Calculated properties

Ag7In3 [C2/m]; LDA (remark: doubtful); density of states within about 0.2 eV of the Fermi level: 0.265 states/eV per atom
Mg2La2Sb2C [I4/mmm]; LDA; formation energy: -0.68 eV/atom
NdNb2Al4 [I4/mmm]; PBEsol+DMFT; largest lasting moment of a d shell in the paramagnet: 0.107 μB; largest instantaneous moment of a d shell: 1.756 μB; mass enhancement of the quasiparticles: 1.056
tetragonal barium tungsten oxide; SevenNet-l3i5 (machine-learned potential); volume: 17.7 Å³/atom